DFT results

According to r2SCAN, La2AgIn3 in Cm has a single-crystal elastic constant C46 of 3.1 GPa.